Simulation summary

Task: estimate the ωB97X-D3(BJ) result for the product complex of the gas-phase protolysis Sc(Me-amd)3 + HI → Sc(Me-amd)2I + HMe-amd (singlet; HMe-amd: N,N'-dimethylacetamidine, Me-amd: N,N'-dimethylacetamidinate).
Answer: distance between the Sc and N atoms whose bond is broken in the reaction 2.26 Å, Mayer bond order for the scandium–nitrogen bond that undergoes cleavage in the reaction 0.39, distance between the H and I atoms whose bond is broken in the reaction 2.54 Å, Mayer bond order for the hydrogen–iodine bond that undergoes cleavage in the reaction 0.15, d(Sc–I) for the bond formed by the reaction 2.83 Å and Sc-I MBO (bond formed on reaction) 0.72

Q: What does B3LYP-D4/C-PCM give for the second transition state in the aqueous cleavage of the Sc-N bond of Sc(OH)F(H2O)-NHSc(OH)2(H2O) (a cluster model of ScN) by H2O2 (keeping its O-O bond) (3 further explicit waters, etchant at 1 mol/L, a path on which the metal first binds the new group; at this point: Sc-N breaks and H transfer)?
A: The d(Sc–N) for the bond to the leaving group is 2.827 Å and the imag. freq. (abs. value) is 258 cm^-1.